Simulation summary

Crystal  Symmetry  Functional  Computed band gap [eV]
CoPtAgCu  Pmm2  DFT (PBEsol)  0.00